crystal & space group & system & method & lattice thermal conductivity in its best direction at 300 K by the Boltzmann equation in HSE06 [W/(m K)] & mean lattice thermal conductivity with one isotope of each element at 300 K by the Boltzmann equation in HSE06 [W/(m K)] & share of the heat-carrying phonons' scattering that is by four-phonon collisions at 300 K by the Boltzmann equation in HSE06 [%] & free path beyond which half of the heat is carried at 300 K by the Boltzmann equation in HSE06 [nm] & lattice thermal conductivity along a at 300 K by the Boltzmann equation in HSE06 [W/(m K)] & lattice thermal conductivity along b at 300 K by the Boltzmann equation in HSE06 [W/(m K)] \\
\hline
Mg$_{2}$NbO$_{2}$F$_{3}$ & #31 & temperature: 300 & HSE06 & 19.27 & 10.63 & 5.9 & 22.0 & 19.27 & 2.37 \\